DFT results

Within HSE06 (relaxed in HSE06) + transition-state theory with r2SCAN prefactors, an O vacancy in amorphous InGaZnO4 (cooled at 3 K/ps) (168-atom sample no. 6) (remark: a learned potential made the glass; not checked against measurements) is found to have a trap-limited defect diffusivity at 100 °C as log10(D in cm²/s), E_F at the CBM, trapping in charge state 0 of -20.7, a trap-limited defect diffusivity at 200 °C as log10(D in cm²/s), E_F at the CBM, trapping in charge state 0 of -16.6, a trap-limited defect diffusivity at 300 °C as log10(D in cm²/s), E_F at the CBM, trapping in charge state 0 of -14.0 and a trap-limited defect diffusivity at 400 °C as log10(D in cm²/s), E_F at the CBM, trapping in charge state 0 of -12.2.

MoOF4 adsorbed on model native oxide of Mo: a-MoO3, 4.1 OH nm⁻² (surface cell area 1.46 nm², p = 10 Pa) was studied in transition-state theory on r2SCAN+rVV10 (remark: not checked against measurements; one patch of a glass that a learned potential made), where its log10 of the equilibrium fractional coverage of the molecular (non-dissociated) precursor state at 250 °C, ignoring its reactions equals -3.4.

Within PBE0-D3(BJ) on r2SCAN+rVV10 geometries, the reaction Si-O + H2O → Si-OH + H-O of one molecule with one Si-O bond in Si2N2O glass (for one representative 1.64 Å Si–O bond, attacked Si coordinated by 1 O and 3 N, leaving O by 2 Si, Si–O–Si angle 128°) (remark: not checked against measurements; a learned potential made the glass) is found to have an insertion energy of the intact molecule from the gas phase to a site beside the bond in the empty glass of -0.11 eV.

Within ωB97M-V/SMD//B3LYP-D4, the SiON wet-etch step in which HF and H3O⁺ jointly cleave the Si-O bond of the model cluster Si(NH2)3-OSiH3 in water (1 M pre-complexed etchant, +3 explicit H2O, associative route) (remark: this method missed its lab check; probably overstates the barrier, as another protonated group would leave first) is found to have a gas-phase electronic contribution to the activation free energy at 25 °C of 88.1 kJ mol⁻¹, an implicit solvation contribution to the free energy barrier at 25 °C of 19.0 kJ mol⁻¹, a zero-point correction to the Gibbs free energy barrier at 25 °C of -9.0 kJ mol⁻¹, a thermal enthalpy part of the Gibbs energy barrier at 25 °C of 0.4 kJ mol⁻¹ and an entropic contribution (−TΔS‡) to the Gibbs free energy of activation at 25 °C of -0.6 kJ mol⁻¹.

a freestanding (100)-oriented film of rocksalt MgO (Fm-3m, 8 cation layers thick) (2×2 cell, with 1 × (O replaced by 2 F) on each face per 35 Å² cell) was studied in r2SCAN+rVV10 (remark: not checked against measurements), where its avg. bond length of surface F (CN = 2) equals 2.02 Å, its mean Bader charge of 2-coordinate fluorine at the surface equals -0.88 e, its avg. bond length of surface F (CN = 5) equals 2.14 Å, its mean Bader charge of 5-coordinate fluorine at the surface equals -0.92 e, its avg. bond length of surface O (CN = 5) equals 2.09 Å and its mean Bader charge of 5-coordinate oxygen at the surface equals -1.66 e.

Within HSE06-D3(BJ)//r2SCAN+rVV10, the etch step (*Si)SiHCl2 → *SiH + SiCl2(g) (SiCl2 leaving) on Si(111), with one H on each top Si atom (1.15 nm² cell) (remark: its k-points omit Γ, so the gap may be too wide) is found to have a bottom of the slab's unoccupied states relative to vacuum at the end of the step, with any evolved gas removed of -3.42 eV.

Within r2SCAN+rVV10, tetrakis(dimethylamido)hafnium adsorbed on a full inhibitor layer of iodoethane (bound by EtI → C2H5* + I*; 2.7 per nm²), less one molecule per cell, on pristine Cu(111) (simulation cell cross-section 1.48 nm²) (remark: not checked against measurements) is found to have an adsorption energy for molecular (undissociated) adsorption, negative if favourable of -1.10 eV.

Within LDA, TiO2 in the rutile structure with Al on 2 of the Ti sites and 1 O site left vacant in 16 formula units (lowest arrangement found, (101) film at 0% biaxial strain, space group Fmm2, the ideal rutile cell's axes, single domain at 0 K and fixed strain) (remark: the same calculation in r2SCAN+rVV10 missed its lab check; functionals give different space groups; for one orientation of the dopants; the cell is polar, so this may be a frozen ferroelectric's response; undoped rutile TiO2 comes out much too soft) is found to have a mean static dielectric constant ε_0 of 198, a static relative permittivity along the film normal of 329, an a-axis static dielectric constant of 81.1, a static dielectric constant along b of 81.3 and a static dielectric constant along c of 432.

the aqueous oxidation of the Si-Ge bond of SiH(GeH3)F-GeH3 (a cluster model of SiGe) by peracetic acid (3 further explicit waters, etchant at 1 mol/L, multistep oxidation) was studied in PBE0-D3(BJ)/SMD//B3LYP-D4 (remark: this method missed its lab check; the change with temperature is unreliable; ωB97M-V's barriers for Ge and SiGe are far above those from measured etch rates), where its log10 of the per-bond transition state theory rate in s⁻¹ at 80 °C in 1 M etchant equals 1.9.

the gas-phase ion-pair formation e⁻ + PtMe → Pt⁻ + CH3⁺ + e⁻ was studied in PBE0-D3(BJ)//ωB97X-D3(BJ) (remark: not checked against measurements), where its thermodynamic threshold energy at 0 K equals 11.06 eV.

Within transition-state theory on ωB97M-V//r2SCAN+rVV10, the reaction [C2H3O2]* + HfCp(OMe)3 → OMe* + [C2H3O2]Hf(C5H5)(OMe)2 (HfCp(OMe)3 = (cyclopentadienyl)trimethoxohafnium) at a full inhibitor layer of acetic acid (bound by AcOH + NH2* → C2H3O2* + NH3; 4.3 per nm²) on amorphous Si3N4 with 4.3 NH2 and 4.3 NH per nm² (1.16 nm² cell, gas at 10 Pa) (remark: not checked against measurements; a higher saddle may lie on the way; from a constrained structure, not a true saddle; its edge-sharing tetrahedra may be unusually reactive; one patch of a glass that a learned potential made; the by-product is still bonded; the slab has a lower form; with estimated vibrations) is found to have a log10 of net reaction events per site per second at 150 °C, disregarding competing reactions of -11.9, a log10 of net reaction events per site per second at 250 °C, disregarding competing reactions of -11.0 and a log10 of net reaction events per site per second at 350 °C, disregarding competing reactions of -10.3.

Within B3LYP-D4/C-PCM with no outer waters, the monoanion [Cu(C3H3N2)2]⁻ in water solution (linear, singlet, ligand bound by 2 ring N; ligand, in any protonation state: pyrazole) is found to have a zero point energy E_ZP of 313.9 kJ mol⁻¹ and a coordination number of the Cu center of 2.

Within r²SCAN, Si3Ge (P-4m2) doped with antimony to 7.5×10²⁰ cm⁻³ (2.08% of the silicon sites) (ordered alloy, periodic array of neutral dopants, site beside 2 Si and 2 Ge, at the undoped r2SCAN lattice, site symmetry mm2, no spin-orbit coupling) (remark: the same calculation in HSE06 missed its lab check; another form is close in energy, and other methods may prefer it) is found to have a computed bandgap shift of the undoped host with the same number of added electrons and a uniform compensating background of -0.001 eV.

AlN constrained to the flat-layered hexagonal structure with In (8.33% of total cations) segregated to every second cation layer along [0001] (Al44In4N48 cell at its equilibrium lattice parameters) was studied in r2SCAN+rVV10, where its V per cation equals 20.26 Å^3 and its ratio of the c to the a lattice parameter equals 1.274.

Within LDA, Y-doped tetragonal (P42/nmc) ZrO2 with Y on 6.25% of cation sites and compensating vacancies on 1.56% of O sites (coherent with the (111) plane of the polar phase at -2% biaxial strain, in its own most stable orientation, one SQS supercell (Zr30Y2O63)) (remark: not checked against measurements) is found to have an average ion-clamped dielectric constant ε_∞ of 5.52.

Within r²SCAN, substitutional As on the Ge site at the 30° Shockley partial dislocation in germanium (Ge) in Fd-3m (Burgers vector 1/6⟨112⟩, line along ⟨110⟩, glide plane (111), core structure: glide set, with its core atoms paired along the line, one defect per 16.1 Å of line) (remark: this method missed its lab check in Si) is found to have a defect–dislocation interaction energy at defect charge q = +1, with attraction counted as positive of 0.17 eV.